Ac2Pt3GaSi4 in P-4m2 by r²SCAN -> ratio of absorption cross-section to particle volume for a small sphere suspended in water at wavelengths of 400 to 700 nm 17 μm²/μm³, ratio of absorption cross-section to particle volume for a small sphere suspended in water at wavelengths of 700 to 1350 nm 7.3 μm²/μm³
Ba2AgAu3Ge4 in P-4m2 by r²SCAN -> ratio of absorption cross-section to particle volume for a small sphere suspended in water at wavelengths of 400 to 700 nm 22 μm²/μm³, ratio of absorption cross-section to particle volume for a small sphere suspended in water at wavelengths of 700 to 1350 nm 6.8 μm²/μm³
Y3Cu2Si3 in Cmcm by r²SCAN -> ratio of absorption cross-section to particle volume for a small sphere suspended in water at wavelengths of 400 to 700 nm 19 μm²/μm³, ratio of absorption cross-section to particle volume for a small sphere suspended in water at wavelengths of 700 to 1350 nm 6.7 μm²/μm³
MgGa9Al2 in P4/mmm by r²SCAN -> ratio of absorption cross-section to particle volume for a small sphere suspended in water at wavelengths of 400 to 700 nm 2.0 μm²/μm³, ratio of absorption cross-section to particle volume for a small sphere suspended in water at wavelengths of 700 to 1350 nm 0.53 μm²/μm³
Mg2Ga2Al3 in C2/m by r²SCAN -> ratio of absorption cross-section to particle volume for a small sphere suspended in water at wavelengths of 400 to 700 nm 5.5 μm²/μm³, ratio of absorption cross-section to particle volume for a small sphere suspended in water at wavelengths of 700 to 1350 nm 2.8 μm²/μm³
Ta5Nb6W in Immm by r²SCAN -> ratio of absorption cross-section to particle volume for a small sphere suspended in water at wavelengths of 400 to 700 nm 14 μm²/μm³, ratio of absorption cross-section to particle volume for a small sphere suspended in water at wavelengths of 700 to 1350 nm 5.0 μm²/μm³
SrAg3Ge in I4mm by r²SCAN -> ratio of absorption cross-section to particle volume for a small sphere suspended in water at wavelengths of 400 to 700 nm 19 μm²/μm³, ratio of absorption cross-section to particle volume for a small sphere suspended in water at wavelengths of 700 to 1350 nm 6.4 μm²/μm³
SrHf2S4 in Cmcm by r²SCAN -> ratio of absorption cross-section to particle volume for a small sphere suspended in water at wavelengths of 400 to 700 nm 13 μm²/μm³, ratio of absorption cross-section to particle volume for a small sphere suspended in water at wavelengths of 700 to 1350 nm 13 μm²/μm³
La3Zn2Al7 in R-3m by r²SCAN -> ratio of absorption cross-section to particle volume for a small sphere suspended in water at wavelengths of 400 to 700 nm 11 μm²/μm³, ratio of absorption cross-section to particle volume for a small sphere suspended in water at wavelengths of 700 to 1350 nm 3.3 μm²/μm³
SrIn4Ga2 in Cmmm by r²SCAN -> ratio of absorption cross-section to particle volume for a small sphere suspended in water at wavelengths of 400 to 700 nm 9.8 μm²/μm³, ratio of absorption cross-section to particle volume for a small sphere suspended in water at wavelengths of 700 to 1350 nm 2.7 μm²/μm³
Sc2Ni5AlB2 in P4/mbm by r²SCAN -> ratio of absorption cross-section to particle volume for a small sphere suspended in water at wavelengths of 400 to 700 nm 17 μm²/μm³, ratio of absorption cross-section to particle volume for a small sphere suspended in water at wavelengths of 700 to 1350 nm 7.9 μm²/μm³
Y6Bi2As3Te in C2/m by r2SCAN+rVV10 -> ratio of absorption cross-section to particle volume for a small sphere suspended in water at wavelengths of 400 to 700 nm 10 μm²/μm³, ratio of absorption cross-section to particle volume for a small sphere suspended in water at wavelengths of 700 to 1350 nm 4.5 μm²/μm³